Computed values

Formula; Space group; Theory; Harmonic mean of the directional hole effective masses [m_e]; VRH shear modulus G [GPa]; Isotropic Young's modulus in the Voigt–Reuss–Hill (VRH) scheme [GPa]; C11 [GPa]; C12 [GPa]; C13 [GPa]
SrInAlSe4; P4/nbm, no. 125; GGA-PBEsol; 0.792; 17.49; 44.27; 50.54; 18.61; 16.23